Computed values

C9H16DyNaO9 (space group P-1) was studied in r2SCAN+rVV10 (remark: 4f levels left out), where its energy of exfoliation equals 11.1 meV Å⁻², its exfoliation energy E_exf equals 12 meV per atom, its exfoliation energy without layer relaxation equals 14.1 meV Å⁻² and its monolayer ionization potential equals 6.34 eV. Sn2BaSb2 (space group R-3m) was studied in r2SCAN+rVV10, where its minimum tin–antimony bond distance d_min equals 2.97 angstrom and its minimum barium–antimony bond distance d_min equals 3.47 angstrom. Within HSE06, Ga2S3 (space group C2/m) is found to have a theoretical monolayer band gap of 2.62 eV. Within r2SCAN, the (11-20) Zn3Ni2Sc3 surface (space group P-62m) (outermost layer Zn, subsurface 2 Sc) is found to have a WF of 3.29 eV. Within r2SCAN with HSE06 band edges, a C-for-N substitution in ordered Ga0.125Al0.875N (space group Cm) (2a site at x = 0.81, y = 0, z = 1, growth conditions giving the lowest defect formation energy) is found to have a defect formation energy with EF halfway between the VBM and CBM of 2.67 eV. Within r2SCAN+rVV10, Te2O3F3 (space group R-3) is found to have an energy of exfoliation of 26.2 meV Å⁻², an exfoliation energy E_exf of 77 meV per atom and an exfoliation energy without layer relaxation of 32.3 meV Å⁻². Within r2SCAN with HSE06 band edges, N vacancy in GaAl3N4 (space group Pmn21) (site 4b at 0.24 0.66 0.38) is found to have a (0/−) thermodynamic transition level above the valence band edge of 4.46 eV and a (0/−) thermodynamic transition level below the conduction band edge of 0.51 eV. LuTe3 (space group Cmcm) was studied in r2SCAN+rVV10, where its energy of exfoliation equals 24.1 meV Å⁻², its exfoliation energy E_exf equals 55 meV per atom, its monolayer DOS at EF equals 0.19 per eV per atom, its monolayer work function equals 4.89 eV and its overall nucleus-to-nucleus thickness of the 2D sheet equals 8.94 angstrom. The neutral O vacancy (on the site with bonds of Al 1.75, Al 1.87, Al 1.87 Å) in θ-Al2O3 (q = 0) was studied in RPA+ on HSE06's orbitals (remark: this method missed its lab check), where its E_f relative to half a free O2 molecule equals 7.13 eV. The (101) surface of YRuB2 (space group Pnma) (ending in YRu over Y) was studied in r2SCAN, where its surface energy equals 1.78 J/m². Rh3Se8 (space group R-3) was studied in r2SCAN, where its formation enthalpy equals -0.46 eV/atom. Within r2SCAN with HSE06 band edges, Se vacancy in CdZn4Se5 (space group R3m) (site 3a at 0 0 0.64, in the growth that favours it most) is found to have a defect formation energy with EF halfway between the VBM and CBM of 0.19 eV. Interstitial Ca in Ca3(BO3)2 (space group R-3c) was studied in r2SCAN with HSE06 band edges (remark: further charges may be stable), where its zero-phonon line energy E_ZPL for capture of a hole by the defect with charge 0 equals 4.86 eV, its relaxation energy for hole capture in charge state 0 equals 2.32 eV, its average phonon energy ⟨ħω⟩ for hole trapping at a defect of charge 0 equals 88 meV, its lower bound on the Huang–Rhys factor S for hole capture in charge state 0 equals 26.4, its classical activation barrier to radiationless hole capture at a centre of charge 0 equals 0.69 eV and its free-to-bound emission peak (radiative hole capture, initial q = 0) equals 2.54 eV. A N-for-O substitution adjacent to a Sc-for-Zr substitution in baddeleyite (ZrO2) was studied in HSE06 (remark: N_O–Sc_Zr(+4) may not be converged), where its association energy (N_O⁵⁺ + Sc_Zr⁻ → (N_O–Sc_Zr)⁴⁺, positive = bound) equals 1.46 eV. Within r2SCAN with HSE06 band edges, a Si-for-Sb substitution in double perovskite SmSr2SbO6 (remark: further charges may be stable) is found to have a number of unpaired electrons (q = 0) of 1 and a number of unpaired electrons (q = -1) of 0.00. Within r2SCAN with HSE06 band edges, a F-for-O substitution in SnBi12O20 (space group I23) (8c site (0.39, 0.39, 0.39), most favorable growth conditions for this defect) is found to have a defect formation energy with EF halfway between the VBM and CBM of -0.14 eV. Within HSE06, a Mg-for-Si substitution adjacent to the Cu interstitial in α-quartz SiO2 (remark: the host may rearrange around Mg_Si–Cu_i(-3); Mg_Si–Cu_i(-3) may not be converged; Mg_Si–Cu_i can rearrange into a lower defect; shallow levels aren't counted) is found to have a lowest stable q of -3 e. Zr on Al's site in wurtzite AlN (space group P63mc) was studied in HSE06, where its zero-phonon line energy E_ZPL for capture of a hole by the defect with charge 0 equals 4.58 eV, its relaxation energy for hole capture in charge state 0 equals 0.78 eV, its average phonon energy ⟨ħω⟩ for hole trapping at a defect of charge 0 equals 80 meV, its lower bound on the Huang–Rhys factor S for hole capture in charge state 0 equals 9.7, its classical activation barrier to radiationless hole capture at a centre of charge 0 equals 4.63 eV and its free-to-bound emission peak (radiative hole capture, initial q = 0) equals 3.80 eV. the (101) InSbS4 surface (space group Imma) (outermost layer a half-occupied layer of Sb, subsurface 3 S) was studied in r2SCAN, where its mean tensile surface stress (τ11 + τ22)/2 equals 0.3 N/m. Within r2SCAN+U, the (112) surface of CrVO4-type VPO4 (space group Cmcm) (ending in O over O) is found to have a local magnetic moment of the topmost V atoms of 1.52 Bohr magnetons. the (100) MgTm2Se4 surface (space group Fd-3m) (outermost layer a half-occupied layer of Mg, subsurface Tm2Se4, from the bulk band edges) was studied in HSE06 (remark: 4f levels left out), where its VBM depth below vacuum equals 5.95 eV. A randomly mixed alloy of Sn0.857Mo0.143S2 (space group P-3m1) was studied in HSE06, where its theoretical E_gap equals 0.84 eV. A randomly mixed alloy of Te(O0.875S0.125)2 (space group P41212) was studied in r2SCAN, where its E_mix equals 52.7 meV per atom, its regular-solution interaction parameter equals 0.723 eV per shared site, its theoretical density equals 5.30 g cm⁻³ and its relative volume of mixing ΔV_mix/V_Vegard equals 4.3 %. Within r2SCAN with HSE06 band edges, Y on the Sc site in ScY3O6 (space group R-3) (Wyckoff site 3b, x = 0, y = 0, z = 0.5, growth conditions minimizing the defect formation energy) is found to have a defect formation energy with EF halfway between the VBM and CBM of 0.05 eV.